PBEsol predicts that CuMg₆Pd₂ (P-3m1, No. 164) has a volume of 17.2 Å³ per atom.
PBEsol predicts that GaIn₅P₂Sb₄ (Cm, No. 8) has a volume of 30.3 Å³ per atom.
PBEsol predicts that La4Ga2Al (R-3m) has a volume of 27.9 Å³ per atom.
PBEsol+U gives VSnO4 (Cmmm) a volume of 11.1 Å³ per atom.
PBEsol predicts that SSn₂Te (Pmc2₁, No. 26) has a volume of 27.9 Å³ per atom.
PBEsol gives Mo₂Ti₃Zn (P4/mmm, No. 123) a volume of 15.3 Å³ per atom.
PET-OMat-S (machine-learned potential) gives Nb4Mo2Si3Ge (Amm2) a volume of 15.8 Å³ per atom.
r²SCAN+SOC gives F₆PdTl₂ (P-3m1, No. 164) a volume of 15.9 Å³ per atom.
r2SCAN predicts that Cl₂Cs₂F₂Pb (I4/mmm, No. 139) has a volume of 29.8 Å³ per atom.
r2SCAN predicts that CoInNi₂Sb (P-6m2, No. 187) has a volume of 15.3 Å³ per atom.
r²SCAN+SOC predicts that SrIrSi (P4/nmm) has a volume of 24.6 Å³ per atom.
PET-OMAD-S (machine-learned potential) predicts that MgHf4In5 (P4/mmm) has a volume of 21.1 Å³ per atom.
PBEsol gives NbTa₄V₂ (P2₁/m, No. 11) a volume of 16.3 Å³ per atom.
r2SCAN gives Ir₂Si₂Sr (P4/nmm, No. 129) a volume of 17.6 Å³ per atom.
r2SCAN gives Ag₃Al₂AuHg₂Sc₈ (Cm, No. 8) a volume of 20.2 Å³ per atom.
r2SCAN predicts that IrCu (C2/m) has a volume of 13.1 Å³ per atom.